formula  symmetry  system  method  remark  cell volume per atom [Å³/atom]
GaScO3  Cm  -  PET-OMAD-S (machine-learned potential)  -  11.1
H2 K1 Li1 O2  P-4m2, no. 115  -  MACE-MPA-0 (machine-learned potential)  doubtful: it relaxed to a cell whose proportions differ from the given one's by over 8%  13.8
Ti3Ni2Ga6  Pmmn  -  GGA-PBE  -  14.8
Pd2GeSi  Pmn21  -  RPBE  -  16.1
ZnHgSSe  No. 160  -1% uniaxial strain along [11-20]  GGA-PBEsol  -  23.8
CuPt-ordered GaAlAs2  R3m  -3% uniaxial strain along [0001]  MACE-MPA-0 (machine-learned potential)  -  23.1
GaAlSb<sub>2</sub>  No. 115  -  GGA-PBEsol  -  29.0
Ga3Al5As8  P3m1  +2.4% biaxial strain in the (11-20) plane  PET-MAD-S 1.6 (machine-learned potential)  -  23.7
CuPt-ordered InGaP2  R3m  -1.2% biaxial strain in the (10-10) plane  PET-OMat-S+D3(BJ) (machine-learned potential)  -  22.5
TiSeTe  P-6m2  -  rev-vdW-DF2  -  24.4
In<sub>2</sub>BP<sub>3</sub>  No. 156  -  LDA  -  20.2
RuNi<sub>2</sub>Ge  No. 225  -  SCAN  -  12.0
Si<sub>2</sub>GeSn  No. 160  -0.5% uniaxial strain along [11-20]  GGA-PBEsol  -  24.3
TaNb5N6  Imm2  -3% uniaxial strain along [001]  r²SCAN  -  10.7
Ca3ZnO4  P-6m2  -  GGA-PBE  -  15.7
BiRuO3  R3m  -  GGA-PBEsol  -  12.5